Simulation summary

PW6B95-D3(BJ)//ωB97X-D3(BJ) gives the gas-phase ligand exchange In(CH3)3 + SiH2Cl2 → In(CH3)2Cl + SiH2ClCH3 (remark: not checked against measurements) an activation enthalpy at 298 K (from separated reactants, singlet path) of 64.1 kJ/mol.

r²SCAN predicts that wurtzite AlN with Be on 8.33% of the cation sites and Sn on 8.33% of the cation sites (stress-free, one quasi-random Al40Be4Sn4N48 cell) (remark: the same calculation in r2SCAN+rVV10 missed its lab check) has an optical permittivity perpendicular to c of 4.45 and an optical permittivity along c of 4.71.

HSE06 on r2SCAN geometries predicts that a Zn atom (neighbours O at 1.95, 1.96 and 1.99 Å; H at 1.67 Å; nearest metal Zn at 2.79 Å; 1.67 Å from the defect) at interstitial H (charge -1; as H on metal; nearest metals Zn at 1.7 Å, Zn at 1.8 Å, Zn at 2.2 Å, Zn at 2.7 Å and Zn at 2.9 Å) in amorphous In-Ga-Zn-O (In:Ga:Zn = 1:1:4) (remark: such values missed their lab check; a learned potential made the glass; usually not the lowest form at this charge) has a quadrupole coupling C_Q of ⁶⁷Zn of 16.7 MHz and a field-gradient asymmetry η of 0.54.

HSE gives a hafnium–oxygen divacancy in ferroelectric orthorhombic HfO₂ (charge -1, spin 1/2, on the O site with 3 Hf at a mean 2.10 Å, about C1 symmetry, nucleus: Hf with 7 O at 2.08 to 2.23 Å, 2.08 Å from the atom with the most spin) (remark: this charge is never the stable one; the electron may be partly the host's own; the isotropic part lacks core polarization) a principal ¹⁷⁷Hf hyperfine value (smallest in size) of -15.7 MHz, a principal ¹⁷⁷Hf hyperfine value (middle in size) of -16.9 MHz and a principal ¹⁷⁷Hf hyperfine value (largest in size) of -19.0 MHz.

rev-vdW-DF2//r2SCAN+rVV10 gives a neutral P atom on Ge's site in clean Ge(001)-2×1 (1.28 nm² cell) (remark: r2SCAN+rVV10 missed its lab check) a segregation energy from the ninth atomic layer to the top atomic layer (negative if favourable) of -0.58 eV, a segregation energy from the ninth atomic layer to the second atomic layer (negative if favourable) of -0.48 eV, a segregation energy from the ninth atomic layer to the third atomic layer (between the dimer rows) (negative if favourable) of -0.11 eV, a segregation energy from the ninth atomic layer to the third atomic layer (under a dimer row) (negative if favourable) of -0.55 eV, a segregation energy from the ninth atomic layer to the fourth atomic layer (between the dimer rows) (negative if favourable) of -0.12 eV and a segregation energy from the ninth atomic layer to the fourth atomic layer (under a dimer row) (negative if favourable) of -0.44 eV.

r²SCAN predicts that an In atom (bonded to 5 O at 2.08 to 2.24 Å) in amorphous In-Ga-Zn-O (In:Ga:Zn = 5:1:3) (pristine structure from quench run 3) (remark: such values missed their lab check, which had only other elements; a learned potential made the glass) has a quadrupole coupling C_Q of ¹¹⁵In of -198 MHz and a field-gradient asymmetry η of 0.42.

r2SCAN+rVV10 gives a free-standing (100) film of 8 cation layers cut from tetragonal (P42/nmc) Hf0.5Zr0.5O2 (indexed on a 3.6 × 3.6 × 5.2 Å cell, Hf and Zr in alternate planes, at -1.5% biaxial strain, bare) (remark: not checked against measurements) an energy of the equally strained crystal that it was cut from relative to the bulk monoclinic (P21/c) phase without strain of 109.5 meV per cation.

r2SCAN+rVV10 predicts that the reaction O-H* + RuCp2 → O-Ru(C5H5)* + CpH (RuCp2 = bis(cyclopentadienyl)ruthenium) at a full inhibitor layer of bis(dimethylamino)dimethylsilane (bound by SiMe2(NMe2)2 + H* → SiC4H12N* + C2H7N; 2.1 per nm²) on a-SiO₂ with an OH site density of 4.1 sites/nm² (simulation cell cross-section 1.45 nm²) (remark: not checked against measurements; one patch of a glass that a learned potential made; the separated products may be too high; the slab has a lower form) has a reaction energy (from the separated reactants to the separated products) of 2.28 eV.

GGA-PBEsol gives the W adatom on bcc W(110) (in a larger cell of 126 sites, ideal cut) (remark: the same calculation in r2SCAN missed its lab check) a migration barrier (along [001]) of 0.94 eV and a migration barrier (across [001]) of 0.94 eV.

RPBE predicts that cluster of 4 Cu atoms on Ta(110) (putative global minimum, unreacted with the surface) (remark: the same calculation in r2SCAN+rVV10 missed its lab check) has a binding energy per atom against isolated adatoms (positive if bound) of 0.05 eV, an energy to detach one atom as an isolated adatom of 0.08 eV, an energy per atom relative to the bulk metal of -0.27 eV, a binding energy per atom against free atoms (positive if bound) of 3.31 eV and an energy to split into adsorbed clusters of 2 and 2 atoms of 0.13 eV.

RPBE ΔSCF on r2SCAN+rVV10 geometries gives a Cl atom (in Cl2MoO2; bonded to Mo, and to Ru of the surface) of reacted MoO2Cl2 (split into Cl2MoO (on Al and Ru) and O (on Al and Ru)) on clean RuAl(110) (surface coverage 1.00 nm⁻²) (remark: not checked against measurements; other products may be lower) a core-level Cl 2p3/2 binding-energy shift (relative to Cl bonded to Mo in gaseous MoO2Cl2, after adding the adsorbate-free surface's work function) of -3.01 eV.

CCSD(T)//ωB97X-D3(BJ) predicts that the gas-phase dissociation RhOBr → RhO + Br (remark: not checked against measurements; some of this molecule's thresholds have a large triples correction) has a bond dissociation energy at 0 K of 2.82 eV.

scalar-relativistic r2SCAN predicts that an isolated pair of neutral Al and Cd atoms (lowest electronic state found, positive if the Cd end is positive) has a dipole moment (1.8 Å apart) of 0.46 D, a dipole moment (2 Å apart) of 0.64 D, a dipole moment (2.2 Å apart) of 0.75 D, a dipole moment (2.4 Å apart) of 0.78 D and a dipole moment (2.6 Å apart) of 0.78 D.

B2GP-PLYP-D3(BJ)//ωB97X-D3(BJ) predicts that H⁺ fragment ion production via e⁻ + SiH₃(NH₂) → SiH₂(NH₂) + H⁺ + 2e⁻ in the gas phase (remark: not checked against measurements) has a thermochemical threshold energy at 0 K of 17.34 eV.

ωB97M-V//ωB97X-D3(BJ) gives the gas-phase H-loss channel [RuH(PF₃)₂]⁺ → [Ru(PF₃)₂]⁺ + H (remark: not checked against measurements) a dissociation energy at 0 K of 2.80 eV.

ωB97M-V with measured sublimation enthalpies predicts that the reaction RuOF4(g) + (CH3)2NNH2(g) → Ru(s) + CF2O(g) + HCN(g) + 5/2 H2(g) + 1/2 N2(g) + 2 HF(g) (remark: this method missed its lab check) has a reaction enthalpy at 298 K of -3.99 eV.

transition-state theory with Eckart tunneling on r2SCAN-D4//ωB97X-D3(BJ) predicts that the gas-phase silylation Cu(dmap)2 + SiH4 → Cu(SiH3)(dmap) + Hdmap (Hdmap: 1-dimethylamino-2-propanol, dmap: 1-dimethylamino-2-propoxide) (remark: not checked against measurements) has a log10 of the rate constant in cm³ molecule⁻¹ s⁻¹ (100 °C, high-pressure limit) of -25.3, a log10 of the rate constant in cm³ molecule⁻¹ s⁻¹ (200 °C, high-pressure limit) of -22.7, a log10 of the rate constant in cm³ molecule⁻¹ s⁻¹ (300 °C, high-pressure limit) of -20.9 and a log10 of the rate constant in cm³ molecule⁻¹ s⁻¹ (400 °C, high-pressure limit) of -19.7.

transition-state theory on r2SCAN+rVV10 predicts that the reaction HfCp(NMe2)3 → Hf(C5H5)(NMe2)2* + NMe2* (HfCp(NMe2)3 = (cyclopentadienyl)tris(dimethylamido)hafnium) at a full inhibitor layer of butylphosphonic acid (bound by BuPO3H2 → PC4H10O3* + ½ H2; 5.4 per nm²) on bare Cu(111) slab (A = 1.48 nm², P = 10 Pa) (remark: not checked against measurements; a surface atom is drawn up, over an unknown barrier; from a constrained structure, not a true saddle; its electronic state is in doubt; the final products' energy is unknown; the inhibitors move aside, over an unknown barrier; with estimated vibrations) has a log10 of the net rate per site in s⁻¹, ignoring competing reactions (150 °C) of -45.1, a log10 of the net rate per site in s⁻¹, ignoring competing reactions (250 °C) of -37.5 and a log10 of the net rate per site in s⁻¹, ignoring competing reactions (350 °C) of -32.4.

RPBE//rev-vdW-DF2 predicts that the elementary step BH₃* + Cl* ⟶ BH₂* + HCl* on Cl-precovered Rh(111) at 4.0 Cl per nm² (cell cross-section 1.01 nm^2) (remark: only an estimate, as no saddle converged; the clean surface's value is doubtful; the top lies below the separated reactants or products) has an energy of the transition state less that on the clean surface, both relative to the gas of 0.28 eV.

RPBE + defect scattering theory gives off-center O on Al's site in Os2Al3 in I4/mmm (the 4e Al site) (remark: not checked against measurements; spin-orbit coupling would change it) a residual resistivity in the dilute limit (averaged over directions) of 76.1 μΩ cm per at.%.

GGA-PBEsol predicts that interfacial H at coincident Cu(111)/Ru(0001) (areal solute density 1/0.72 nm⁻², commensurate 13:12 surface cells, θ = 16.1°, ε(Ru) = -2.7%, -2.7%) (remark: the same calculation in r2SCAN missed its lab check; an idealized interface, with no sites tried inside the Ru; the conductor would break within itself first) has a Rice-Wang change in the work of separation per solute atom (negative if embrittling) (solute on the Ru fracture surface) of -0.65 eV.

transition-state theory on ωB97M-V//r2SCAN+rVV10 predicts that the reaction HfCpCl3 → Hf(C5H5)Cl2* + Cl* (opening one of the surface's Si-Si bonds; HfCpCl3 = trichloro(cyclopentadienyl)hafnium) on Si(100)-(2×1), with one H on each dimer atom (1.18 nm² cell, gas at 10 Pa) (remark: r2SCAN+rVV10 missed its lab check on sticking probabilities; with estimated vibrations) has a log10 of the rate constant of the reaction from the adsorbed state in s⁻¹ (250 °C) of -6.1.

ωB97X-D3(BJ) predicts that the gas-phase oxidative-addition pathway from Mo(CO)₅ + H₂O to MoH(OH)(CO)₅ has an activation entropy at 298 K and 1 bar (from separated reactants, singlet path) of -131.4 J/(mol K) and a zero-point contribution to the activation enthalpy (from separated reactants, singlet path) of -5.9 kJ/mol.

HISS + transition-state theory with a kT/h prefactor gives an O vacancy near the interface of amorphous ZrO2 on amorphous Al2O3 (0.1 Å into the amorphous Al2O3 from interface 1, total charge +1, reaction: H in the O vacancy → the vacancy + H on a nearby anion) (remark: one path at one site in one model; an end point may not be fully relaxed; not checked against measurements) a log10 of the zero-point-corrected reverse rate per second (at 125 °C) of 5.2 and a log10 of the zero-point-corrected reverse rate per second (at 400 °C) of 8.6.